an O vacancy with added N near the interface of amorphous HfO2 on amorphous SiO2 (1.5 Å into the amorphous SiO2 from interface 1) was studied in HISS (remark: one site in one model; the same calculation in HSE06 missed its lab check), where its ε(+1/-1) − E_VBM, a-HfO2 equals 2.37 eV.